In2TeSe (#8), freestanding sheet, 1 layer; r2SCAN+D3(BJ); mean distance to the nearest neighbour: 2.710 Å; height between the outermost atoms: 5.710 Å; lattice constant a: 4.175 Å; lattice constant b: 21.57 Å
BiVSe4 (#10), freestanding sheet, 2 layers; PBE+D3(BJ) (remark: doubtful: the cells may differ in a second way, such as a distortion that only some of them made, so their differences needn't come from the stated change); mean distance to the nearest neighbour: 2.522 Å; mean spacing of the layers: 5.633 Å
wurtzite AlN, (11-20)-oriented surface, 9.4 Å film; GGA-PBE; mean distance to the nearest neighbour: 1.852 Å; distance between the film's outermost nuclei: 7.803 Å; shortest distance between two atoms: 1.796 Å
GaTa4Se8 (F-43m), (001) surface, 15.5 Å film; GGA-PBEsol; mean distance to the nearest neighbour: 2.484 Å; distance between the film's outermost nuclei: 13.34 Å; shortest distance between two atoms: 2.437 Å
alpha-GeSe, freestanding sheet, 2 layers; rev-vdW-DF2; mean distance to the nearest neighbour: 2.553 Å; height between the outermost atoms: 8.121 Å; mean spacing of the layers: 5.548 Å
FeYAsS (P4/nmm), (100) surface, 8.9 Å film; GGA-PBE; mean distance to the nearest neighbour: 2.471 Å; distance between the film's outermost nuclei: 7.895 Å; shortest distance between two atoms: 2.265 Å
Mg4CdO5 (#71), (010)-oriented surface, 8.7 Å film; GGA-PBEsol; mean distance to the nearest neighbour: 2.125 Å; distance between the film's outermost nuclei: 6.919 Å; shortest distance between two atoms: 2.067 Å
MnAl (P4/mmm), (110) surface, 15.5 Å film; GGA-PBEsol; mean distance to the nearest neighbour: 2.569 Å; distance between the film's outermost nuclei: 13.70 Å; shortest distance between two atoms: 2.528 Å